Relaxed structures from a DFT study of randomly placed Cu atoms on Ti sites in TiN (Fm-3m); 2.9 per 100 lattice sites, or 6% of the Ti sites

They can include metastable forms, forms that only their symmetry keeps from distorting, and reference structures, such as a clean host or a free molecule. Many lattices were held, and may come from another functional. Learned potentials proposed many of the starting structures, and made any amorphous part.

A periodic cell (6 Cu, 104 N and 98 Ti atoms), relaxed in PBEsol with the lattice free:
208
Lattice="6.3222 -8.4294 6.3149 -10.5315 -6.3169 0.0016 4.2178 -6.3226 -10.5284" pbc="T T T"
Cu -4.288 -12.608 -8.477
N -4.202 -14.805 -8.416
N -2.042 -12.638 -8.416
Ti 0.044 -12.639 -8.425
N -4.206 -10.464 -8.422
Ti -2.123 -10.547 -8.417
N 0.002 -10.529 -8.422
Ti 2.115 -10.532 -8.42
N -2.109 -8.423 -8.419
Ti 0.005 -8.412 -8.407
N 2.118 -8.426 -8.437
Ti 4.242 -8.405 -8.413
Ti 2.039 -6.315 -8.406
N 4.151 -6.337 -8.427
Ti -0.032 -14.714 -6.369
Ti 2.089 -8.403 -6.37
Cu -1.957 -17.006 -6.3
N 0.108 -16.753 -6.321
Ti -4.178 -14.757 -6.333
N -2.104 -14.691 -6.318
N 2.116 -14.746 -6.316
N -4.185 -12.64 -6.254
Ti -2.134 -12.594 -6.332
N -0.001 -12.648 -6.314
Ti 2.119 -12.637 -6.31
N 4.21 -12.643 -6.315
Ti 6.304 -12.608 -6.306
Ti 0.013 -10.581 -6.32
N -6.316 -10.534 -6.302
Ti -4.208 -10.544 -6.34
N -2.099 -10.509 -6.317
N 2.09 -10.527 -6.311
Ti 4.17 -10.528 -6.311
N 6.266 -10.527 -6.317
N 0.003 -8.483 -6.319
N -4.213 -8.422 -6.319
Ti -2.09 -8.409 -6.324
N 4.218 -8.429 -6.318
Cu -0.026 -6.349 -6.293
N 2.177 -6.322 -6.312
Ti 4.29 -6.331 -6.331
Ti 2.095 -4.242 -6.33
N 0.008 -14.748 -4.285
Ti 6.331 -14.749 -4.284
N 2.107 -8.421 -4.28
N 0.015 -18.968 -4.162
Ti 2.093 -18.97 -4.208
Ti -0.001 -16.857 -4.223
N 2.109 -16.858 -4.212
Ti 4.219 -16.857 -4.201
N 6.332 -16.857 -4.21
N -2.099 -16.85 -4.162
Ti -2.084 -14.763 -4.237
Ti 2.087 -14.753 -4.214
N -4.206 -14.746 -4.213
N 4.218 -14.749 -4.203
N 8.438 -14.749 -4.212
Ti -4.197 -12.652 -4.151
N -2.1 -12.641 -4.213
Ti 0.005 -12.646 -4.189
N 2.107 -12.638 -4.206
Ti 4.211 -12.641 -4.201
N 6.33 -12.64 -4.207
Ti 8.451 -12.637 -4.225
Ti -6.317 -10.54 -4.218
N -4.209 -10.532 -4.212
Ti -2.1 -10.524 -4.214
N 0.003 -10.527 -4.208
Ti 2.104 -10.517 -4.195
N 4.216 -10.531 -4.21
Ti 6.347 -10.528 -4.23
N -6.32 -8.421 -4.212
Ti -4.215 -8.415 -4.225
N -2.104 -8.422 -4.213
Ti 0.018 -8.407 -4.217
Ti 4.2 -8.425 -4.217
N -4.21 -6.319 -4.214
Ti -2.082 -6.323 -4.221
N 0.007 -6.32 -4.154
Ti 2.092 -6.335 -4.208
N 4.217 -6.326 -4.216
Ti 0.012 -4.236 -4.228
N 2.11 -4.218 -4.212
Cu -0.044 -14.824 -2.215
N 6.33 -14.746 -2.166
Cu 2.106 -8.489 -2.175
Ti 0.027 -19.029 -2.06
N 0.003 -16.928 -2.108
Ti -2.086 -16.847 -2.061
Ti 2.087 -16.782 -2.103
Ti -4.203 -14.751 -2.118
N -2.144 -14.745 -2.1
N 2.172 -14.744 -2.106
Ti 4.297 -14.741 -2.092
Ti -2.081 -12.656 -2.11
Ti 2.092 -12.715 -2.103
N -4.208 -12.639 -2.106
N 0.006 -12.578 -2.101
N 4.212 -12.639 -2.102
Ti 6.328 -12.646 -2.089
N 8.442 -12.643 -2.113
N 2.109 -10.601 -2.105
N -6.321 -10.535 -2.124
Ti -4.212 -10.529 -2.1
N -2.094 -10.531 -2.107
Ti 0.024 -10.465 -2.101
Ti 4.21 -10.523 -2.104
N 6.329 -10.534 -2.11
N -8.423 -8.402 -2.102
Ti -6.32 -8.422 -2.102
N -4.231 -8.423 -2.104
Ti -2.153 -8.424 -2.114
N -0.057 -8.405 -2.104
N 4.255 -8.425 -2.104
N -6.32 -6.313 -2.079
Ti -4.207 -6.319 -2.099
N -2.099 -6.325 -2.107
Ti 0.026 -6.34 -2.054
N 2.109 -6.266 -2.106
Ti 4.19 -6.34 -2.102
Ti -2.097 -4.218 -2.109
N 0.008 -4.238 -2.107
Ti 2.106 -4.171 -2.101
Ti 0.012 -2.154 -2.104
Ti -4.214 -12.654 -0.056
N -8.423 -6.316 -0.056
N -2.104 -16.853 0.012
Ti 0.006 -16.842 -0.018
N -4.211 -14.726 0
Ti -2.071 -14.734 0.001
Ti 2.037 -14.745 -0.016
N 4.148 -14.745 -0.001
Ti 4.234 -12.662 -0.008
N -2.105 -12.633 0.001
Ti 0.006 -12.647 -0.033
N 2.112 -12.639 -0.004
N 6.328 -12.577 -0.003
Ti -6.324 -10.53 -0.037
N -4.214 -10.535 0.007
Ti -2.102 -10.531 -0.002
N 0.006 -10.535 -0.002
Ti 2.113 -10.519 -0.021
N 4.219 -10.536 -0.006
Ti 6.32 -10.475 -0.008
Ti -8.425 -8.413 0.027
N -6.323 -8.425 0.009
Ti -4.219 -8.422 0.02
N -2.101 -8.429 0.001
Ti 0.031 -8.434 -0.016
Ti 4.192 -8.427 -0.013
Ti -6.344 -6.315 0.011
N -4.212 -6.318 0.004
Ti -2.098 -6.327 -0.003
N 0.009 -6.323 0.021
Ti 2.118 -6.341 -0.018
N 4.216 -6.319 0.008
N -6.32 -4.211 0.007
Ti -4.211 -4.215 0.011
N -2.098 -4.218 0.002
Ti 0.019 -4.21 0.003
N 2.114 -4.217 0.008
Ti -2.097 -2.106 0.016
N 0.007 -2.108 0.003
N -0.008 -14.741 0.062
N 2.108 -8.427 0.065
Ti -2.108 -16.855 2.091
Ti -4.209 -14.719 2.134
N -2.104 -14.739 2.093
Ti 2.114 -12.652 2.095
N -4.205 -12.641 2.058
Ti -2.118 -12.629 2.13
N 0.004 -12.642 2.105
N 4.224 -12.648 2.099
N -6.322 -10.53 2.063
Ti -4.227 -10.548 2.128
N -2.103 -10.533 2.109
Ti 0.013 -10.541 2.1
N 2.119 -10.538 2.1
Ti 4.225 -10.542 2.091
N 6.324 -10.536 2.102
Ti -6.34 -8.424 2.133
N -4.214 -8.43 2.093
Ti -2.101 -8.438 2.118
N 0.006 -8.433 2.108
N 4.22 -8.429 2.104
N -2.09 -6.324 2.107
Ti -0.002 -6.325 2.1
N 2.116 -6.34 2.11
Ti 4.228 -6.311 2.136
Ti 2.132 -4.263 2.134
N 0.007 -4.211 2.112
Ti -0.002 -14.739 2.161
Ti 2.116 -8.42 2.171
N -4.201 -14.803 4.213
Ti -2.128 -14.725 4.168
N 2.134 -12.651 4.212
N -2.037 -12.648 4.214
Ti 0.049 -12.64 4.223
Cu -4.342 -12.496 4.234
Ti -2.088 -10.564 4.213
Ti 2.112 -10.554 4.211
N 4.224 -10.551 4.211
N 0.017 -10.534 4.212
Ti 4.25 -8.456 4.206
Ti 0.003 -8.429 4.221
N 2.111 -8.436 4.212
N 4.115 -6.429 4.211
Ti -4.19 -14.736 6.297

A periodic cell (6 Cu, 104 N and 98 Ti atoms), relaxed in PBEsol with the lattice free:
208
Lattice="-10.5269 0.0008 -6.3193 -4.2199 8.4099 8.4398 4.2188 8.4098 -8.4402" pbc="T T T"
N -6.316 8.406 -12.654
Ti -4.204 8.388 -12.653
N 0.007 8.403 -10.61
N -6.315 6.308 -10.535
Ti -4.219 6.31 -10.48
Ti -8.415 6.374 -10.52
Ti -6.332 8.406 -10.519
N -4.207 8.408 -10.53
Ti -2.088 8.401 -10.521
N -6.316 10.513 -10.54
Ti -4.21 10.506 -10.541
N -8.425 10.62 -8.552
Ti -8.416 4.139 -8.458
N 2.18 8.411 -8.472
N -6.32 4.204 -8.432
N -8.425 6.239 -8.435
Ti -6.357 6.327 -8.428
N -4.213 6.314 -8.409
Ti -2.068 6.318 -8.433
N -6.3 8.408 -8.437
Ti -4.218 8.423 -8.418
N -2.139 8.408 -8.439
Cu 0.011 8.444 -8.356
Ti -6.356 10.515 -8.423
N -4.209 10.508 -8.428
Ti -2.071 10.503 -8.436
N -6.322 12.615 -8.426
Ti -8.434 12.65 -8.359
Cu -8.429 8.589 -8.252
Cu -8.45 10.48 -6.455
Ti 2.096 8.406 -6.408
N 2.108 10.509 -6.356
Cu -8.499 14.647 -6.394
N -10.523 2.092 -6.322
Ti -8.423 2.149 -6.261
N -6.321 2.097 -6.319
N -8.423 4.207 -6.326
Ti -6.324 4.204 -6.325
N -4.21 4.208 -6.317
Ti -2.098 4.209 -6.321
N -10.522 6.315 -6.319
Ti -8.425 6.279 -6.337
N -6.322 6.315 -6.321
Ti -4.215 6.318 -6.336
N -2.101 6.31 -6.324
Ti 0.013 6.325 -6.336
N 2.109 6.307 -6.333
Ti -10.502 8.433 -6.331
Ti -6.356 8.43 -6.327
N -4.213 8.418 -6.325
Ti -2.085 8.409 -6.34
N 0.009 8.409 -6.258
N -6.259 10.516 -6.318
Ti -4.159 10.513 -6.326
N -2.079 10.513 -6.327
Ti 0.001 10.511 -6.332
Ti -10.492 12.607 -6.264
N -8.43 12.602 -6.305
Ti -6.373 12.617 -6.319
N -4.208 12.613 -6.323
Ti -2.055 12.613 -6.32
N -6.247 14.72 -6.319
N -8.424 8.322 -6.213
N 2.108 8.422 -4.297
Ti 2.095 10.498 -4.268
Ti -10.533 2.089 -4.215
N -8.42 2.093 -4.189
Ti -6.302 2.092 -4.21
N -4.229 2.099 -4.218
N -10.528 4.204 -4.213
Ti -8.426 4.197 -4.199
N -6.32 4.206 -4.212
Ti -4.213 4.214 -4.204
N -2.101 4.205 -4.22
Ti 0.031 4.197 -4.213
N 2.108 4.261 -4.222
Ti -10.521 6.313 -4.202
N -8.421 6.307 -4.204
Ti -6.325 6.316 -4.217
N -4.212 6.315 -4.224
Ti -2.095 6.315 -4.218
N 0.008 6.294 -4.222
N -10.527 8.416 -4.208
Ti -8.434 8.442 -4.184
N -6.325 8.416 -4.215
Ti -4.209 8.418 -4.225
N -2.092 8.416 -4.218
Ti -10.52 10.511 -4.204
Ti -6.349 10.514 -4.235
N -4.212 10.516 -4.226
Ti -2.07 10.534 -4.215
N 0.007 10.455 -4.229
N -10.534 12.617 -4.189
Ti -8.421 12.616 -4.244
N -6.34 12.617 -4.212
Ti -4.26 12.615 -4.23
N -2.161 12.619 -4.225
Ti -10.524 14.728 -4.225
Ti -6.343 14.722 -4.231
N -4.214 14.714 -4.219
Ti 0.035 8.367 -4.148
N -8.428 10.517 -4.129
Cu 0.129 12.545 -4.111
N -8.427 14.722 -4.135
N -6.316 2.098 -2.101
Ti -4.208 2.072 -2.102
N -2.102 2.099 -2.116
Ti 0.023 2.09 -2.124
N -12.561 4.203 -2.122
Ti -10.494 4.201 -2.093
N -8.409 4.203 -2.091
Ti -6.321 4.208 -2.098
N -4.211 4.202 -2.127
Ti -2.102 4.204 -2.118
N 0.006 4.202 -2.112
N -10.539 6.306 -2.101
Ti -8.426 6.307 -2.095
N -6.316 6.308 -2.105
Ti -4.208 6.317 -2.122
N -2.099 6.313 -2.112
Ti 0.036 6.323 -2.115
N -12.634 8.342 -2.098
Ti -10.544 8.432 -2.095
N -8.428 8.412 -2.083
Ti -6.321 8.412 -2.106
N -4.226 8.415 -2.111
Ti -2.141 8.419 -2.112
N -0.037 8.413 -2.102
N -10.474 10.515 -2.088
N -6.307 10.517 -2.107
Ti -4.221 10.522 -2.123
N -2.098 10.515 -2.128
Ti 0.036 10.527 -2.119
Ti -10.554 12.601 -2.104
N -8.432 12.616 -2.093
Ti -6.331 12.62 -2.102
N -4.214 12.621 -2.112
Ti -2.079 12.62 -2.116
N -6.326 14.718 -2.104
Ti -4.213 14.729 -2.101
N -2.106 14.718 -2.115
Ti 0.012 14.711 -2.12
Ti -8.385 10.518 -2.04
N 0.003 12.622 -2.034
Ti -4.202 4.255 -0.058
N -12.639 6.319 -0.078
Ti -2.146 10.519 -0.057
Ti -2.123 2.096 -0.004
N -4.207 2.168 -0.01
Ti -8.43 4.2 0.022
N -6.311 4.203 0.007
N -2.103 4.203 -0.018
Ti 0.004 4.202 -0.014
Ti -10.555 6.303 0.017
N -8.424 6.306 0.011
Ti -6.31 6.304 0.008
N -4.208 6.327 -0.001
Ti -2.1 6.307 0.007
Ti -12.637 8.41 0.003
N -10.534 8.406 0.01
Ti -8.43 8.404 0.015
N -6.32 8.408 0.009
Ti -4.204 8.416 0.004
N -2.095 8.415 -0.005
Ti -10.559 10.506 0.005
N -8.431 10.512 0.03
Ti -6.31 10.518 0.012
N -4.224 10.494 0.006
N -0.059 10.517 0.007
Ti -8.437 12.618 0.017
N -6.326 12.619 0.008
Ti -4.219 12.561 0
N -2.106 12.618 -0.003
N -4.227 14.658 -0.002
Ti -2.175 14.722 -0.01
N -0.078 14.717 0.002
N -12.641 10.49 0.073
N -4.208 4.206 2.04
N -2.109 10.517 2.037
Ti -2.125 4.203 2.09
Ti -8.376 6.301 2.118
N -6.299 6.306 2.115
Ti -4.221 6.297 2.138
N -2.107 6.311 2.091
Ti -14.671 8.383 2.11
Ti -10.567 8.386 2.117
N -8.43 8.405 2.102
Ti -6.311 8.412 2.124
N -4.205 8.413 2.116
Ti -2.101 8.431 2.117
N -12.62 8.456 2.123
Ti -8.435 10.51 2.109
N -6.318 10.514 2.118
Ti -4.199 10.513 2.134
N -4.216 12.617 2.111
Ti -2.114 12.599 2.116
Cu -2.098 10.465 4.137
Ti -2.128 6.237 4.156
Ti -6.303 6.281 4.219
N -4.218 6.365 4.217
N -10.537 8.404 4.231
Ti -8.431 8.397 4.179
N -6.316 8.407 4.223
Ti -4.187 8.469 4.226
Ti -6.382 10.509 4.221
N -4.282 10.531 4.224
Ti -6.333 8.405 6.34
N -4.213 8.404 6.327

A periodic cell (6 Cu, 104 N and 98 Ti atoms), relaxed in PBEsol with the lattice free:
208
Lattice="0.0009 -8.4263 8.4336 -4.2097 8.4289 8.4357 -12.6182 -2.1038 -2.1069" pbc="T T T"
N -12.597 -2.103 0
Ti -10.515 -2.106 -0.005
N -8.408 -2.125 -0.006
Ti -6.304 -2.105 0.038
Ti -8.393 -0.04 -0.024
Ti -4.232 0.02 0.022
Cu -6.387 -0.027 2.01
N -12.638 -4.213 2.112
Ti -10.568 -4.221 2.108
N -8.48 -4.225 2.083
Ti -12.621 -2.101 2.113
N -10.508 -2.113 2.104
Ti -8.358 -2.108 2.107
N -6.305 -2.107 2.11
Ti -4.257 -2.102 2.118
N -2.108 -2.1 2.118
N -12.635 0.006 2.111
Ti -10.563 -0.005 2.103
N -8.483 -0.019 2.119
N -4.144 0.01 2.119
Ti -2.06 0.002 2.111
N -10.507 2.103 2.103
Ti -8.383 2.059 2.136
Ti -4.238 2.095 2.116
N -2.105 2.109 2.13
Cu -6.315 -4.187 2.201
N -12.61 -6.318 4.223
Ti -10.466 -6.322 4.222
N -8.422 -6.325 4.15
Ti -6.379 -6.303 4.214
Ti -12.619 -4.216 4.222
N -10.511 -4.213 4.213
Ti -8.393 -4.235 4.161
Ti -4.206 -4.222 4.217
N -2.101 -4.153 4.222
N -12.619 -2.106 4.22
Ti -10.505 -2.111 4.213
N -8.41 -2.104 4.192
Ti -6.313 -2.106 4.183
N -4.208 -2.101 4.223
Ti -2.096 -2.054 4.218
Ti -12.617 0.004 4.221
N -10.511 -0.003 4.211
Ti -8.383 -0.007 4.199
Ti -4.242 0.008 4.204
N -2.115 0.021 4.221
Ti -14.727 2.113 4.216
N -12.619 2.106 4.218
Ti -10.506 2.102 4.205
N -8.415 2.102 4.24
Ti -6.314 2.105 4.206
N -4.207 2.11 4.223
Ti -2.095 2.098 4.207
Ti -8.409 4.243 4.247
N -6.316 4.203 4.217
N -2.111 4.215 4.219
N -6.307 -4.216 4.3
N -6.311 0.004 4.288
N -8.415 -4.109 6.215
Ti -12.608 -10.521 6.323
N -8.401 -8.488 6.311
N -12.611 -8.42 6.324
Ti -10.475 -8.404 6.317
Ti -12.656 -6.319 6.327
N -10.555 -6.324 6.317
N -6.263 -6.324 6.321
Ti -4.16 -6.313 6.312
Ti -0.031 -6.314 6.31
N -12.608 -4.215 6.327
Ti -10.473 -4.225 6.327
N -4.226 -4.21 6.334
Ti -2.11 -4.226 6.304
Ti -12.608 -2.107 6.331
N -10.506 -2.109 6.323
Ti -8.406 -2.075 6.294
N -6.317 -2.106 6.327
Ti -4.221 -2.106 6.327
N -2.11 -2.106 6.325
Ti -14.716 0.001 6.333
N -12.616 0.001 6.324
Ti -10.513 0.002 6.322
N -8.412 0.023 6.327
N -4.212 0.002 6.333
Ti -2.114 -0.001 6.33
N -14.721 2.106 6.324
Ti -12.607 2.112 6.337
N -10.511 2.112 6.324
Ti -8.413 2.106 6.334
N -6.313 2.113 6.32
Ti -4.221 2.106 6.328
N -2.11 2.108 6.327
Ti -14.721 4.216 6.323
N -12.616 4.194 6.318
Ti -10.514 4.22 6.273
N -8.416 4.226 6.35
Ti -6.316 4.229 6.336
N -4.21 4.219 6.33
Ti -12.611 6.274 6.319
N -10.515 6.324 6.33
N -2.083 -6.316 6.381
Ti -6.349 -4.222 6.389
Ti -6.312 0.001 6.381
Ti -8.419 6.342 6.379
Cu -8.379 -6.115 6.543
N -8.412 -1.995 8.332
Ti -12.604 -8.41 8.43
N -10.503 -8.425 8.431
N -6.307 -8.421 8.355
N -2.104 -8.42 8.438
N -12.607 -6.314 8.429
Ti -10.458 -6.317 8.43
N -4.213 -6.313 8.432
Ti -12.654 -4.217 8.434
N -10.554 -4.213 8.434
Cu -8.43 -4.247 8.356
Ti -4.167 -4.221 8.439
N -2.102 -4.213 8.434
Ti -14.726 -2.095 8.44
N -12.607 -2.111 8.434
Ti -10.466 -2.113 8.435
N -4.221 -2.107 8.441
Ti -2.105 -2.103 8.43
N -14.717 0 8.441
Ti -12.601 -0.008 8.43
N -10.506 0.005 8.439
Ti -4.223 0.005 8.444
N -2.107 0.002 8.437
Ti -14.73 2.103 8.444
N -12.619 2.107 8.41
N -8.412 2.136 8.449
Ti -6.319 2.122 8.413
N -4.209 2.112 8.442
Ti -16.821 4.213 8.441
N -14.716 4.213 8.433
N -10.516 4.217 8.367
Ti -4.214 4.213 8.437
Ti -6.313 6.336 8.449
N -4.209 6.322 8.436
N -8.409 -6.426 8.54
Ti -6.339 -6.329 8.455
Ti -2.111 -6.323 8.492
N -6.28 -4.211 8.458
Ti -6.357 -2.107 8.457
Ti -8.41 0.05 8.481
N -6.316 0.012 8.466
Ti -10.511 2.124 8.461
Ti -12.591 4.223 8.455
Ti -8.439 4.219 8.463
N -6.313 4.224 8.452
N -8.413 6.334 8.464
Cu -8.425 -2.371 10.298
Ti -12.615 -6.314 10.537
Ti -14.72 -4.205 10.549
N -12.609 -4.212 10.534
Ti -10.477 -4.202 10.54
Ti -6.358 -4.156 10.522
N -4.226 -4.211 10.545
Ti -2.111 -4.212 10.548
N -14.738 -2.098 10.544
Ti -12.653 -2.109 10.533
N -10.544 -2.115 10.542
N -2.105 -2.101 10.546
Ti -14.672 0.008 10.546
N -12.588 0.001 10.539
N -14.72 2.108 10.546
Ti -12.592 2.116 10.481
N -10.516 2.056 10.545
N -6.311 2.124 10.491
N -4.189 4.214 10.548
N -6.308 -6.264 10.552
N -8.411 -4.334 10.645
N -6.278 -2.076 10.564
Ti -4.17 -2.104 10.55
Ti -10.489 -0.054 10.561
Ti -6.335 -0.005 10.564
N -4.214 0.005 10.551
N -8.409 0.083 10.56
Ti -4.231 2.11 10.57
Ti -8.43 2.182 10.566
N -8.349 4.241 10.553
Ti -6.259 4.214 10.578
Ti -12.611 -4.217 12.634
N -10.509 -4.212 12.628
Ti -4.225 -4.21 12.646
N -12.612 -2.106 12.645
Ti -10.481 -2.102 12.628
Ti -6.349 -2.139 12.638
N -14.722 0.003 12.649
N -10.507 0.007 12.634
Ti -8.402 0.009 12.635
Cu -6.452 2.067 12.584
N -14.723 -4.207 12.651
Ti -14.717 -2.099 12.652
N -8.411 -2.089 12.719
N -4.217 -2.101 12.652
N -6.306 -0.052 12.663
Ti -12.611 0.022 12.668
Ti -4.222 0.027 12.659
N -8.495 2.121 12.658
N -4.149 2.113 12.659
Ti -4.23 4.188 12.665
Ti -10.543 0.025 14.703
N -14.714 -2.1 14.757
N -6.317 -2.094 14.766
Ti -4.221 -2.099 14.753
N -8.419 0.012 14.764
Ti -6.314 0.019 14.751
N -4.206 0.006 14.763
